Computed values

1. gaseous Sn(SiH3)3, name: tris(silyl)tin: binary-encounter-Bethe (BEB) theory on G0W0 levels//ωB97X-D3(BJ) (remark: this method missed its lab check) peak total electron-impact ionization cross section 19.4 Å²
2. amorphous Ga-Zn oxide (Ga:Zn = 2:1), O atom (bonded to 2 Ga and 2 Zn; 2.76 Å from the defect) at interstitial H (charge -1; as H on metal; nearest metals Ga at 1.5 Å, Zn at 2.4 Å, Ga at 2.5 Å, Ga at 2.9 Å and Ga at 3.3 Å): r²SCAN (remark: not checked against measurements; a learned potential made the glass; usually not the lowest form at this charge; without the cell's charged background, about 0.2 eV higher per unit of positive charge; with the core hole its sign may differ) initial-state O 1s binding-energy shift (relative to its element's mean in the defect-free film) 0.49 eV, initial-state O 1s binding-energy shift (relative to the same atom without the defect) 0.37 eV
3. gas-phase dissociation BMe2(NiPr2) → BMe2 + NiPr2: B2GP-PLYP-D3(BJ)//ωB97X-D3(BJ) (remark: not checked against measurements) bond dissociation energy at 0 K 5.06 eV
4. initially bare Cu(111), then modified (added N: 6.1 per nm²), recoil ejection of N from the surface, kick along the outward normal to the N atom, which has 4 N-Cu bonds to the surface and lies 0.16 Å below the highest atom, 0.66 nm² cell at 0 K, one trajectory after a recoil of 6.124 eV: r²SCAN molecular dynamics rise of the N (at 86.74 fs) 3.53 Å, rise of the N (at 109.2 fs) 4.01 Å
5. cubic OsAl (Pm-3m, #221), Mo at the Al position, Δμ_i ≤ 0 and vacancy E_f ≥ 0 as the only bounds on the rich limits, no limits from other compounds: r²SCAN (remark: not checked against measurements) solution energy (Os-rich, Mo from bulk Mo) -0.49 eV, solution energy (Al-rich, Mo from bulk Mo) 0.39 eV
6. amorphous In-Ga mixed oxide with a molar In-to-Ga ratio of 3:1, Ga atom (with a share of the trapped electrons; neighbours O at 1.86, 1.88 and 1.89 Å; nearest metal In at 2.74 Å; 1.31 Å from the defect) at an O vacancy with one H 3.6 Å away (charge -1; as H on metal; the missing O was bonded to 3 In and 1 Ga; the metals nearest to the vacant site are Ga at 1.3 Å, In at 1.7 Å, In at 2.6 Å, In at 2.6 Å and In at 3.7 Å): r²SCAN (remark: such values missed their lab check; a learned potential made the glass; metals trap two of the electrons, and in HSE06 such forms are almost never as stable as charge +1) quadrupole coupling C_Q of ⁷¹Ga 35.8 MHz, field-gradient asymmetry η 0.32
7. oxygen-vacancy–fluorine complex near the interface of an amorphous Al2O3 film on amorphous SiO2, 2.6 Å into the a-Al2O3 from interface 1: r²SCAN (remark: one site in one model; not checked against measurements) binding energy (positive if bound) relative to a free F atom (charge +1 before and after) 6.85 eV, binding energy (positive if bound) relative to a free F atom (charge 0 before and after) 5.87 eV, binding energy (positive if bound) relative to a free F atom (Fermi level at mid-gap of amorphous Al2O3) 6.85 eV
8. hexagonal VSi2 (P6222, #180), freestanding 1.13 nm (10-10) film, 17 atomic planes thick, silicon outermost on each side, initially 0.64 Å from the silicon plane beneath, conduction along [0001] at 300 K: RPBE on rescaled r²SCAN geometries (remark: not checked against measurements; functionals differ widely on its moments) ballistic conductance per width 4.14 G₀/nm, ballistic conductance per cross-sectional area 0.280 ×10¹⁵ S/m², ratio to the bulk's ballistic conductance per area 0.676, ratio to the bulk's conductivity (at the same constant relaxation time) 0.287, share of the ballistic conductance in the majority spin channel 49 %
9. bilayer of a-Al2O3 on top of a-In3GaZn2O8, O atom (bonded to 1 Ga at 1.84 Å, 1 Zn at 1.96 Å and 1 In at 2.05 Å; 1.5 Å from the defect's centre; 5.9 Å into the amorphous In3GaZn2O8 from the interface) at an O vacancy (charge 0; 6.8 Å into the amorphous In3GaZn2O8 from the interface) in a stack: PBEsol ΔSCF on HSE06 geometries (remark: atoms' shifts narrowly missed their lab check; one small model of the interface; includes a wider rearrangement of the stack; atoms move off their sites) core-level O 1s binding-energy shift (relative to the same atom without the defect) -0.47 eV, initial-state part of the O 1s shift (relative to the same atom without the defect) -0.41 eV, final-state (screening) part of the O 1s shift (relative to the same atom without the defect) -0.06 eV
10. Ta2N (P-3m1), free-standing 1.96 nm thick (0001) film, 12 atomic layers, both faces Ta-terminated and cut 1.26 Å above the next N layer, 300 K, current along [11-20], by projection on atomic spheres: r²SCAN share of the ballistic conductance (layer 1 from the top, Ta) 11.4 %, share of the ballistic conductance (layer 2 from the top, N) 2.0 %, share of the ballistic conductance (layer 3 from the top, Ta) 11.4 %, share of the ballistic conductance (layer 4 from the top, Ta) 9.6 %, share of the ballistic conductance (layer 5 from the top, N) 1.7 %, share of the ballistic conductance (layer 6 from the top, Ta) 13.8 %
11. SiHCl3* → SiCl3* + H* on C-precovered, Si-terminated Mo3Si(110) (8.9 C/nm²), 1.35 nm² of surface per periodic cell: harmonic transition-state theory on RPBE//rev-vdW-DF2 (remark: the surface itself rearranges; may include a further rebuilding of the surface; any barrier to entering the layer is left out) log10 of the reaction probability per collision from the gas (300 °C, if the layer doesn't block it) -12.0
12. diamond cubic Si, complex formed by In on a lattice site and C on a lattice site, charge 0, spin 1/2, about Cs symmetry, nucleus: Si with 3 Si at 2.33 to 2.35 Å and 1 In at 2.56 Å, 4.05 Å from the atom with the most spin: r²SCAN on HSE06 geometries (remark: the cell is far too small for this state; the isotropic part lacks core polarization) isotropic ²⁹Si hyperfine coupling a 1.68 MHz, axial ²⁹Si hyperfine coupling b (A∥ = a + 2b) -1.59 MHz
13. polar orthorhombic (Pca21) Hf0.5Zr0.5O2, (101) film at 0% biaxial strain, one quasi-random Hf16Zr16O64 cell, uniform polarization reversal with the polar and spacer layers swapping roles: DFT-LDA (remark: not checked against measurements; another path to the same state is lower) switching barrier 98.8 meV per formula unit
14. tetragonal Ti2N (P42/mnm, #136), vacancy-mediated Cr diffusion, replacing titanium, with a titanium-site vacancy as its partner: r²SCAN (remark: this method missed its lab check) activation energy of diffusion at a fixed vacancy concentration 2.08 eV
15. rock-salt MgO with 2 Ti for Mg and 4 Li for Mg in 16 formula units, lowest arrangement found, stress-free, space group C2/m, pseudocubic axes a ≤ b ≤ c, single domain at 0 K and fixed strain: r²SCAN+rVV10 with PBEsol's Born charges and ε∞ (remark: this method missed its lab check; r2SCAN+rVV10 misses the rise in permittivity seen in real (Be,Mg)O films) lowest principal static permittivity 13.6, middle principal static permittivity 13.7, highest principal static permittivity 16.1
16. amorphous In-Ga-Zn oxide (In:Ga:Zn = 1:3:2), O atom (bonded to 2 Ga and 1 Zn at 1.84 to 1.94 Å), defect-free, quenched sample 8: r²SCAN with semicore states (remark: such values missed their lab check; a learned potential made the glass) quadrupole coupling C_Q of ¹⁷O 6.00 MHz
17. Pt atom inserted into amorphous Si2N2O, q = 0 e, averaged over the simulation cells: r²SCAN (remark: a learned potential made the glass; the guest binds to a flaw of the glass in some cells) Bader charge of Pt (at the start of migration) -0.38 e, net spin moment (at the start of migration) 0.0 μB, distance from Pt to its nearest atom (at the start of migration) 2.10 Å, strain energy of the glass (at the start of migration) 2.18 eV
18. reaction Al(CH3)2Cl* → Al(CH3)Cl* + CH3* on Al-terminated RuAl(100) precovered with 6.5 CH3 per nm², 1.07 nm² of surface per periodic cell: optB88-vdW//rev-vdW-DF2 (remark: the same calculation in rev-vdW-DF2 missed its lab check on clean surfaces' barriers; the saddle has no imaginary mode on a rigid slab; the layer rearranges into a higher form than its reference, and a lower one may exist) energy of the transition state relative to the gas-phase reactant 0.87 eV
19. the reaction Rh(acac)3* → Rh(acac)2* + acac* on Rh(111) precovered with 3.2 C2H5 per nm², 1.57 nm² cell, acac: acetylacetonate: rev-vdW-DF2 (remark: this method missed its lab check on clean surfaces' barriers; DFT didn't follow the whole path) activation barrier from the adsorbed reactant 1.50 eV
20. amorphous Ga-Zn mixed oxide with a molar Ga-to-Zn ratio of 1:5, O atom (bonded to 1 Ga and 3 Zn; 2.86 Å from the defect) at an O vacancy holding one H (charge +1; as H on metal; the missing O was bonded to 4 Zn; nearest metals Zn at 1.9 Å, Zn at 2.0 Å, Zn at 2.0 Å, Zn at 2.4 Å and Zn at 3.1 Å): LAK on r²SCAN geometries (remark: such values missed their lab check; a learned potential made the glass) quadrupole coupling C_Q of ¹⁷O 3.11 MHz
21. the reaction (CH3)2NNH2* → CH3N(CH2)NH2* + H* on Mo(110) precovered with 4.5 N(CH3)2 per nm², 1.12 nm² cell: RPBE//rev-vdW-DF2 (remark: the barrier may be too high, as the path starts above the reactants' lowest state; the layer rearranges into a higher form than its reference, and a lower one may exist) energy of the transition state relative to the gas-phase reactant 2.29 eV, energy of the transition state less that on the clean surface, both relative to the gas 2.27 eV
22. monoclinic (P21/c) HfO2 with La on 6.25% of the cation sites and compensating vacancies on 1.56% of the O sites, clamped to the polar phase's (001) plane at +1% biaxial strain, in its own lowest orientation, one quasi-random Hf30La2O63 cell: r²SCAN (remark: not checked against measurements) energy relative to the polar Pca21 film -27.7 meV per formula unit
23. amorphous In-Ga mixed oxide with a molar In-to-Ga ratio of 1:2, In atom (bonded to 6 O; 2.64 Å from the defect) at interstitial H (charge -1; as a hydroxyl; nearest metals In at 2.5 Å, In at 2.5 Å, Ga at 2.5 Å, Ga at 2.6 Å and In at 2.6 Å): r²SCAN (remark: such values missed their lab check, which had only other elements; a learned potential made the glass; metals trap two of the electrons, and in HSE06 such forms are almost never as stable as charge +1) quadrupole coupling C_Q of ¹¹⁵In 115 MHz, field-gradient asymmetry η 0.40
24. Al(CH3)3 + SiHCl → Al(SiHClCH3)(CH3)2 (insertion, gas phase): PBE0-D3(BJ)//ωB97X-D3(BJ) (remark: an atom bridges the metal and another atom in the product) reaction enthalpy at 298 K -208.3 kJ/mol